Simulation summary

## slab model of the orthorhombic Pca21 Hf0.5Zr0.5O2 (011) surface (free-standing, 8 cation layers), polar axis c, Hf and Zr in alternate planes, at +1.5% biaxial strain, bare
r2SCAN+rVV10 results
remark: not checked against measurements; it may have no barrier to the lower form; only metastable
projection of the mid-slab polar displacement onto its bulk direction, normalized by the bulk magnitude: 66 %
in-plane polar displacement of cations relative to anions at the film centre (magnitude): 0.200 Å
out-of-plane cation displacement relative to the anions at the slab centre (towards the positive face): 0.059 Å